Q: What does r2SCAN+rVV10 give for a full inhibitor layer of pinacolborane (bound by HBpin → HBpin*) on clean (100) surface of TiN (surface cell area 1.78 nm², 2.2 molecules nm⁻²) (remark: this method missed its lab check on layers' densities and losses; its electronic state is in doubt)?
A: The average reaction energy per molecule is -1.86 eV.

Q: What does r2SCAN+rVV10 give for a full inhibitor layer of (dimethylamino)dimethyl(octyl)silane (bound by SiMe2(nOct)(NMe2) + H* → SiC10H23* + C2H7N) on non-crystalline HfO2 with 6.7 surface OH groups per square nanometer (surface cell area 1.19 nm², 2.5 molecules nm⁻²) (remark: this method missed its lab check on layers' densities and losses; one patch of a glass that a learned potential made; sensitive to the site; this layer may not form)?
A: The average reaction energy per molecule is -1.21 eV.